Zr(SO4)2·4H2O (Fddd): calculated and measured properties

Formation energy
- expt.: -825.6 kcal/mol for Zr(SO4)2(H2O)4, or -1.557 eV/atom (formation enthalpy, single crystal, 298.15 K)
- calculated, r2SCAN+rVV10: -1.593 eV/atom

Density
- expt.: 2.8 g/cm³ (298 K)
- calculated, r2SCAN+rVV10: 2.89 g/cm³